DFT results

Calculations on P(OEt)3 adsorbed on α-cristobalite SiO2(101) with 4.9 single silanols per nm² (molecular adsorbate, areal density 0.61 nm⁻²) with r2SCAN+rVV10 yield a surface deformation energy of 0.23 eV, an energy cost of distorting the adsorbate from its free geometry to its adsorbed geometry of 0.16 eV, an E_int between the deformed adsorbate and surface of -1.43 eV and a nonlocal dispersion contribution to the adsorption energy of -0.44 eV.
Calculations on adsorbed GeH₄ on Si(110):H with every surface Si site bearing one H (molecular adsorbate, areal density 0.80 nm⁻²) with r2SCAN+rVV10 yield a surface deformation energy of 0.00 eV, an energy cost of distorting the adsorbate from its free geometry to its adsorbed geometry of 0.00 eV, an E_int between the deformed adsorbate and surface of -0.15 eV, a nonlocal dispersion contribution to the adsorption energy of -0.10 eV, a change in zero-point energy upon adsorption of 0.02 eV and a highest normal-mode wavenumber of the adsorbate in the harmonic approximation of 2169 1/cm.